DFT results

NiZn₃Hg₈Te₁₂ (P1, triclinic) by r²SCAN+rVV10 => volume 31.9 Å³ per atom
Ti₂Ca₂SrO₇ (Cmc2₁, orthorhombic) by HSE06 => volume 12.2 Å³ per atom
Zr₂O (P312, trigonal) by r²SCAN+rVV10 => volume 15.9 Å³ per atom
Zn2PtO4 (Imma) by r2SCAN => volume 11.2 Å³ per atom
Nb₆Li₅O₁₈ (P1, triclinic) by r2SCAN => volume 11.0 Å³ per atom
Bi₃Pb₅ (I4/mcm, tetragonal) by r²SCAN+rVV10 => volume 31.4 Å³ per atom
Zr₅C₃Bi₂ (R3̄m, rhombohedral) by r2SCAN => volume 17.6 Å³ per atom
V₃Si₂O₈ (Cmce, orthorhombic) by r2SCAN => volume 10.0 Å³ per atom
GaY₅Se₅ (C2/m, monoclinic) by r2SCAN => volume 26.6 Å³ per atom
FeSi₄P₄ (P1, triclinic) by r²SCAN+rVV10 => volume 15.8 Å³ per atom
Ir₅La₇ (C2/m, monoclinic) by r2SCAN => volume 28.0 Å³ per atom
Nb₈Ti₇ZrLa₈Ba₁₂O₆₀ (P3m1, trigonal) by r2SCAN => volume 13.5 Å³ per atom